Calculated properties

We ran r2SCAN+rVV10//rev-vdW-DF2 on Ir(CH2CHCH) on the Si-terminated IrSi(011) surface (axes b < a < c) (remark: the same calculation in rev-vdW-DF2 missed its lab check) and found that its formation energy (against Ir(s), CH4(g) and H2(g)) is 3.39 eV.
We ran HISS on a vacant O site near the interface of SiO2 on Si3N4 (at a depth of 1.4 Å in amorphous SiO2 from interface 2, 2-fold coordinated by Si, EF = E_VBM of a-Si3N4, relative to molecular O2) (remark: one site in one model; not checked against measurements) and found that its formation energy (charge +2) is 4.45 eV and its formation energy (charge +1) is 5.55 eV.
When BHN(C(CH3)(NCH3))(CH3) on Rh(111) is calculated with r2SCAN+rVV10//rev-vdW-DF2 (remark: the same calculation in rev-vdW-DF2 missed its lab check; some starts fell apart, so it may be short-lived; the slab's lower magnetic state isn't used), the formation energy (against BH3(g), NH3(g), CH4(g) and H2(g)) is 0.76 eV.
We ran RPBE//rev-vdW-DF2 on CF2C(O)O adsorbed on the Ru(0001) surface (remark: the same calculation in rev-vdW-DF2 missed its lab check) and found that its formation energy (against H2O(g), CH4(g), HF(g) and H2(g)) is 5.00 eV.
We ran RPBE//rev-vdW-DF2 on adsorbed SiHCl2 on the Si-terminated (111) surface of C54-phase TiSi2 at a N(CH3)2 precoverage of 3.7 nm⁻² (in-plane cell area 1.36 nm²) (remark: the same calculation in rev-vdW-DF2 missed its lab check on clean surfaces; the layer rearranges into a higher form than its reference, and a lower one may exist) and found that its formation energy (against HCl(g), SiH4(g) and H2(g)) is -0.62 eV and its change in adsorption energy from the clean surface (positive if weaker) is 0.76 eV.
When Sc(CH3NC(CH3)NCH2)(Me-amd)2 adsorbed on Sc/Si-terminated ScSi(010) (axes c < a < b) (Me-amd: N,N'-dimethylacetamidinate) is calculated with optB88-vdW//rev-vdW-DF2 (remark: the same calculation in rev-vdW-DF2 missed its lab check; the program warned about an electronic state), the formation energy (against Sc(s), CH4(g), NH3(g) and H2(g)) is 5.55 eV.
When CH3CCH3 on the mixed cobalt/silicon-terminated CoSi (100) surface is calculated with r2SCAN+rVV10//rev-vdW-DF2 (remark: the same calculation in rev-vdW-DF2 missed its lab check; the slab's lower magnetic state isn't used), the formation energy (against CH4(g) and H2(g)) is 1.93 eV.
When F interstitial in amorphous In-Ga-Zn-O (In:Ga:Zn = 1:4:1) (fluoride site in the -1 state, F–cation distances 2.06 Å (Zn), 2.14 Å (Zn), 2.20 Å (In), EF at the CB edge, w.r.t. ½F2) is calculated with r²SCAN (remark: a learned potential made the glass; not checked against measurements; one site in one model), the formation energy (charge -1) is -3.27 eV.
We ran DD-PBE0 on fluorine interstitial (F_i) in amorphous In-Zn oxide with In:Zn = 1:5 (fluoride site in the -1 state, F bound to 3 Zn (1.99, 2.15, 2.15 Å), EF at the CB edge, vs. ½F2) (remark: a learned potential made the glass; not checked against measurements; one site in one model) and found that its formation energy (charge -1) is -3.07 eV.
When interstitial H near the interface of Si3N4 on Si(001) (2.1 Å into the Si from interface 1, bonded to 1 Si at charge +1, bonded to 1 Si at charge -1, Fermi level at the VBM of Si, against H2 molecules) is calculated with HISS (remark: one site in one model; not checked against measurements), the formation energy (charge 0) is 0.62 eV and the formation energy (charge -1) is 2.24 eV.
When substitutional F at the O site in low-density amorphous InGaZnO4 (ρ = 5.53 g/cm³) (original O coordination: 1 Ga at 1.83 Å, 2 Zn at 1.98 and 2.49 Å, 1 In at 2.16 Å, electron chemical potential at the CBM, referred to half a molecule each of F2 and O2) is calculated with r²SCAN (remark: a learned potential made the glass; not checked against measurements; one site in one model; in a larger cell the conduction band may take its electrons), the formation energy (charge -1) is 0.65 eV.
We ran HISS on interstitial Cl in amorphous In-Zn oxide (In:Zn = 1:3) (at a site where it rests at charge -1 as a chloride ion, with Cl bonded to Zn at 2.42 Å, Zn at 2.48 Å, Zn at 2.49 Å, Zn at 2.65 Å, Fermi level at the conduction band minimum, against ½Cl2) (remark: a learned potential made the glass; not checked against measurements; one site in one model) and found that its formation energy (charge -1) is -0.75 eV.
When adsorbed CHCHCHCHC on silicon-terminated MoSi2(10-11) (hexagonal polymorph) is calculated with r2SCAN+rVV10//rev-vdW-DF2 (remark: the same calculation in rev-vdW-DF2 missed its lab check), the formation energy (against CH4(g) and H2(g)) is 5.59 eV.
When Al(CH3)3Cl adsorbate on Al3Ta(110), Al-terminated is calculated with rev-vdW-DF2 (remark: this method missed its lab check), the formation energy (against Al(s), CH4(g), HCl(g) and H2(g)) is -0.40 eV.
We ran optB88-vdW//rev-vdW-DF2 on CH3NCHC(CH2)O on δ-Ni2Si(100), Ni-terminated, in the b < a < c axis setting (remark: the same calculation in rev-vdW-DF2 missed its lab check) and found that its formation energy (against CH4(g), H2O(g), NH3(g) and H2(g)) is 3.66 eV.
We ran HSE06 on F interstitial in amorphous In-Ga-Zn-O (In:Ga:Zn = 10:1:1) (at a site where it rests at charge -1 as a fluoride ion, with F bonded to In at 2.24 Å, Zn at 2.40 Å, In at 2.51 Å, In at 2.64 Å, Fermi level at the conduction band minimum, against ½F2) (remark: a learned potential made the glass; not checked against measurements; one site in one model) and found that its formation energy (charge -1) is -3.12 eV.
When Cu(CH3C(O)CHC(CH2)O) adsorbed on Al-terminated θ-CuAl2(001) is calculated with r2SCAN+rVV10//rev-vdW-DF2 (remark: the same calculation in rev-vdW-DF2 missed its lab check), the formation energy (against Cu(s), CH4(g), H2O(g) and H2(g)) is 4.54 eV.
We ran RPBE//rev-vdW-DF2 on CH3CH(CH)NC(CH3)O adsorbed on the Co(0001) surface (remark: the same calculation in rev-vdW-DF2 missed its lab check) and found that its formation energy (against CH4(g), NH3(g), H2O(g) and H2(g)) is 6.70 eV.
When CH3CHC adsorbed on the Pt(111) surface is calculated with r2SCAN+rVV10//rev-vdW-DF2 (remark: the same calculation in rev-vdW-DF2 missed its lab check), the formation energy (against CH4(g) and H2(g)) is 2.01 eV.
When Al(CH3CH(CH2)CH3)F adsorbed on Al-terminated γ-TiAl(110) is calculated with RPBE//rev-vdW-DF2 (remark: the same calculation in rev-vdW-DF2 missed its lab check), the formation energy (against Al(s), CH4(g), HF(g) and H2(g)) is 1.04 eV.
We ran optB88-vdW//rev-vdW-DF2 on CH on O/Mo(110) at an O precoverage of 10.7 atoms/nm² (in-plane cell area 1.12 nm²) (remark: the same calculation in rev-vdW-DF2 missed its lab check on clean surfaces; the layer has a lower arrangement that the search missed) and found that its formation energy (against CH4(g) and H2(g)) is 0.69 eV and its change in adsorption energy from the clean surface (positive if weaker) is 0.48 eV.
When chlorine interstitial (Cl_i) in amorphous In-Ga oxide with In:Ga = 1:5 (where at charge -1 it settles as chloride, Cl forming a 2.55 Å bond to In and a 2.65 Å bond to Ga, Fermi level at the bottom of the conduction band, ½Cl2 as the reference state) is calculated with DD-PBE0 (remark: a learned potential made the glass; not checked against measurements; one site in one model), the formation energy (charge -1) is -1.05 eV.
We ran HISS on an O vacancy near the interface of SiO2 on polar GaN surfaces (interface 1, GaN (0001) (Ga face)/amorphous SiO2, d = 4.4 Å into the SiO2, site bonded to 2 Si atoms, Fermi level at the VBM of GaN, against O2 molecules) (remark: one site in one model; not checked against measurements) and found that its formation energy (charge 0) is 6.08 eV.
We ran optB88-vdW//rev-vdW-DF2 on CH3CH(CH)NCHCNC(CH2)CH2 adsorbed on the Ni(111) surface (remark: the same calculation in rev-vdW-DF2 missed its lab check) and found that its formation energy (against CH4(g), NH3(g) and H2(g)) is 8.41 eV.
We ran HSE06 on (N2)_i in amorphous In–Ga–Zn–O (In:Ga:Zn = 5:1:3) (site adjoining a void, optimized at q = 0 to molecular N2, one N with no M–N bond, the other with a 2.48 Å bond to Zn, εF at the CBM, chemical potential from N2 gas) (remark: a learned potential made the glass; not checked against measurements; without dispersion; one site in one model) and found that its formation energy (charge 0) is 1.05 eV.
When F on O's site in amorphous In-Ga-Zn oxide (In:Ga:Zn = 2:2:1) (mean over sites, Fermi level at the conduction band minimum, against ½F2 and ½O2) is calculated with DD-PBE0 (remark: a learned potential made the glass; not checked against measurements; some sites trap no further electrons; some of its traps are shallow in r2SCAN, and may ionise in a larger cell), the formation energy (charge -1) is 0.05 eV.
When Ir(CH2CHCH2)(CH2CCH2) adsorbed on Ir(211) is calculated with RPBE//rev-vdW-DF2 (remark: the same calculation in rev-vdW-DF2 missed its lab check), the formation energy (against Ir(s), CH4(g) and H2(g)) is 5.61 eV.
When interstitial C at the interfaces of SiO2 with both polar surfaces of 4H-SiC (0.7 Å into the 4H-SiC from interface 2, the C face, (000-1), of 4H-SiC against SiO2, bonded to 1 C + 3 Si at charge +2, bonded to 1 C + 1 H + 2 Si at charge -2, Fermi level at the VBM of 4H-SiC, against graphite) is calculated with HISS (remark: one site in one model; not checked against measurements), the formation energy (charge +2) is 2.03 eV, the formation energy (charge +1) is 2.67 eV and the formation energy (charge 0) is 4.23 eV.
We ran optB88-vdW//rev-vdW-DF2 on SiIOC(CH3)(CHC(CH3)(O)) adsorbed on Si-terminated CoSi2(111) (remark: the same calculation in rev-vdW-DF2 missed its lab check) and found that its formation energy (against CH4(g), H2O(g), SiH4(g), HI(g) and H2(g)) is 2.33 eV.
When F interstitial in amorphous In-Ga-Zn-O (In:Ga:Zn = 3:1:1) (at a site where it rests at charge -1 as a fluoride ion, with F bonded to Ga at 1.95 Å, Zn at 2.12 Å, In at 2.25 Å, Fermi level at the conduction band minimum, against ½F2) is calculated with HSE06 (remark: a learned potential made the glass; not checked against measurements; one site in one model; includes a lasting rearrangement of the glass), the formation energy (charge -1) is -2.90 eV.
When SiCl adsorbed on Si-terminated ZrSi2(021) (axes c < a < b) is calculated with optB88-vdW//rev-vdW-DF2 (remark: the same calculation in rev-vdW-DF2 missed its lab check), the formation energy (against SiH4(g), HCl(g) and H2(g)) is -1.60 eV.
We ran HSE06 on one added water molecule (whole or as two hydroxyls) in amorphous In-Ga oxide (In:Ga = 2:1) (at a site beside a void where it rests at charge 0 as two hydroxyls, with O bonded to Ga at 1.88 Å, Ga at 1.98 Å, and O bonded to In at 2.14 Å, In at 2.20 Å, Fermi level at the conduction band minimum, against water vapour) (remark: a learned potential made the glass; not checked against measurements, and a related check on crystals missed; without dispersion; one site in one model) and found that its formation energy (charge 0) is -1.32 eV.